Calculated properties

v2-sregTM gives intermetallic Ba₂Zn₇Al (No. 115) an electronic DOS in a window of about ±0.4 eV centered on the Fermi energy of 0.610 states/eV per atom. PET-OMAD-S (machine-learned potential) gives Lu₃LaTe₂SeS (No. 6) a Voigt–Reuss–Hill shear modulus of 28.25 GPa, a Hill Young's modulus EH of 73.93 GPa, a highest zone-center phonon frequency of the computed cell of 298.3 1/cm, an E_mix (ref. La₄Te₂SeS and Lu₄Te₂SeS, both P2/m) of -0.943 meV atom⁻¹, a Poisson's ratio (Hill) of 0.308 and an aggregate compressional wave velocity VP of 3.449 km s⁻¹. r2SCAN meta-GGA gives the (101) surface of Mn2Co4Ga2C (I4/mmm) (8.4 Å film) a net magnetization of 1.33 μB/atom. r²SCAN+D3(BJ) gives a neutral Te-on-In antisite in a sheet of AuInTe2 (32-atom cell, from the pure elements) (remark: doubtful: it includes the strain energy of another functional's geometry) a ΔEf of 2.57 eV. MS2 predicts that HgMg₃Te₂Se₂ (No. 35) (remark: doubtful: it includes the strain energy of another functional's geometry) has an E_mix (ref. Mg₃HgTe₄ and Mg₃HgSe₄, both P4̄3m) of 14.67 meV atom⁻¹. r2SCAN meta-GGA gives a Pb dopant on a Sn site in magnesium copper tin telluride MgCu₂SnTe₄ (No. 121) (site fraction 1/4) a cell length a of 6.247 Å, a lattice constant c of 12.39 Å, a mean dopant–neighbour distance over the 4 closest atoms of 2.909 Å and a relative change in volume per atom of 0.739 %. optB88-vdW gives the (100) face of potassium cadmium arsenide KCdAs (No. 129) (11.3 Å thick film) a valence band maximum below the vacuum level of 3.30 eV. HSE12s gives an Au dopant on a Ge site in yttrium germanide Y₅Ge₃ (No. 193) (site fraction 1/12) an electronic DOS in a window of about ±0.4 eV centered on the Fermi energy of 0.511 states/eV per atom. HSE06 hybrid DFT predicts that a neutral Al antisite on the Ru site (site 2 of 2) in intermetallic Ru₂CoAl₃ (No. 129) (vs. pure elements, 24 atoms/cell) (remark: doubtful: it includes the strain energy of another functional's geometry) has a ΔEf of 0.20 eV. rev-vdW-DF2 gives the hafnium titanium nitride Hf₂TiN₂ (No. 12) an electronic DOS in a window of about ±0.4 eV centered on the Fermi energy of 0.441 states/eV per atom. HSE06 hybrid DFT gives intermetallic Cu₂InSn(001) (No. 59) (14.2 Å thick film) (remark: doubtful: it includes the strain energy of another functional's geometry) a specific surface energy of 0.83 J/m^2. DFT (PBEsol) predicts that a neutral Ge antisite on the Si site (next to 1 Ge and 3 Sn) in Sn₅Ge₃Si₆ (No. 1) (vs. pure elements, 28 atoms/cell) has a ΔEf of -0.12 eV.